formula	case	functional	remark	result
OH-terminated α-cristobalite SiO2(101) with 4.9 OH nm⁻² as single silanols	reaction Mg-O-H* + ZnEt2 → Mg-O-ZnEt* + C2H6 (next cycle's ligand exchange; following O-H* + MgCp2 → O-Mg(C5H5)* + CpH and then O-Mg(C5H5)* + H2O → O-Mg(OH)* + CpH; the grafted Mg is bonded to two O and one OH of the surface), A_cell = 1.63 nm²	r²SCAN+rVV10	other bonds change too; the starting surface has a lower form; charges from the smooth valence density	Bader charge of the reacting O atom at the transition state -1.33 e; Bader charge of the reacting H atom at the transition state 0.49 e; Bader charge of the reacting Zn atom at the transition state 0.93 e; Bader charge of the reacting C atom at the transition state -0.38 e
hydroxylated monoclinic-phase HfO2(-111) slab with 2.3 on-top OH, 2.3 bridging OH and 2.3 H2O per nm²	reaction O-H* + GaMe3 → O-GaMe2* + CH4 (first ligand exchange), in-plane supercell area 1.31 nm²	r²SCAN+rVV10	-	Bader charge of the reacting O atom at the transition state -1.24 e; Bader charge of the reacting H atom at the transition state 0.45 e; Bader charge of the reacting Ga atom at the transition state 1.48 e; Bader charge of the reacting C atom at the transition state -0.49 e
hydroxylated monoclinic-phase ZrO2(-111) slab with 2.3 on-top OH, 2.3 bridging OH and 2.3 H2O per nm²	reaction O-H* + SiH3(NiPr2) → O-SiH3* + HNiPr2 (first ligand exchange), in-plane supercell area 1.33 nm²	r²SCAN+rVV10	other bonds change too	Bader charge of the reacting O atom at the transition state -1.30 e; Bader charge of the reacting H atom at the transition state 0.56 e; Bader charge of the reacting Si atom at the transition state 3.02 e; Bader charge of the reacting N atom at the transition state -1.41 e
bare anatase TiO2(001)	etch step *TiF2 + HF(g) → *TiF2-F + H (on 1 F) (HF splitting its H-F bond; once the site has reacted with 2 HF), 1.28 nm² cell	r²SCAN+rVV10	the saddle may be that of another motion; the surface is metastable, as it has a lower form	Bader charge of the reacting O atom at the transition state -1.14 e; Bader charge of the reacting Ti atom at the transition state 2.37 e; Bader charge of the reacting F atom at the transition state -0.78 e; Bader charge of the reacting H atom at the transition state 0.74 e